Crystal & Space group & Theory & Result \\
\hline
Pd₇Ag & #12 & r2SCAN meta-GGA & mean separation ⟨d⟩ between silver and its 12 closest neighbors 2.791 Å; mean separation ⟨d⟩ between palladium and its 12 closest neighbors 2.780 Å \\
Zn₂AuAg₃Pd₄ & #38 & r2SCAN meta-GGA & mean separation ⟨d⟩ between silver and its 12 closest neighbors 2.885 Å \\
CuAu₅Ag₄ & #10 & r2SCAN meta-GGA & mean separation ⟨d⟩ between silver and its 12 closest neighbors 2.901 Å; mean separation ⟨d⟩ between gold and its 12 closest neighbors 2.883 Å \\
HfAgAu7 & Fmm2 & r2SCAN meta-GGA & mean separation ⟨d⟩ between silver and its 12 closest neighbors 2.924 Å \\
In₂Au₃Ag₃ & #5 & r2SCAN meta-GGA & mean separation ⟨d⟩ between silver and its 12 closest neighbors 2.963 Å; mean separation ⟨d⟩ between gold and its 12 closest neighbors 2.963 Å \\
Pt₂Ag₆Mn & #71 & DFT (PBEsol) & mean separation ⟨d⟩ between silver and its 12 closest neighbors 2.825 Å \\
MnAu6CdAg & Cm & DFT (PBEsol) & mean separation ⟨d⟩ between silver and its 12 closest neighbors 2.898 Å; mean separation ⟨d⟩ between cadmium and its 12 closest neighbors 2.902 Å \\
Cu₂Pd₅AgFe & #42 & DFT (PBEsol) & mean separation ⟨d⟩ between silver and its 12 closest neighbors 2.729 Å \\
Al₄AgCu₃Co₂ & #38 & DFT (PBEsol) & mean separation ⟨d⟩ between silver and its 12 closest neighbors 2.673 Å \\
AgNi₂Pd₃V₆ & #12 & r2SCAN meta-GGA & mean separation ⟨d⟩ between silver and its 12 closest neighbors 2.694 Å; mean separation ⟨d⟩ between nickel and its 12 closest neighbors 2.647 Å \\
Cu₃Hg₂Ag₂Pt & #47 & r2SCAN meta-GGA & mean separation ⟨d⟩ between silver and its 12 closest neighbors 2.814 Å \\
Ga₄AgCu₃Pt₈ & #71 & r2SCAN meta-GGA & mean separation ⟨d⟩ between silver and its 12 closest neighbors 2.780 Å \\
FePd3Ag & C2/m & DFT (PBEsol) & mean separation ⟨d⟩ between silver and its 12 closest neighbors 2.795 Å \\
AgCu₃Pd₆Sb₂ & #8 & DFT (PBEsol) & mean separation ⟨d⟩ between silver and its 12 closest neighbors 2.782 Å; mean separation ⟨d⟩ between copper and its 12 closest neighbors 2.747 Å \\
Pt₅Rh₃Ag & #42 & r2SCAN meta-GGA & mean separation ⟨d⟩ between silver and its 12 closest neighbors 2.785 Å \\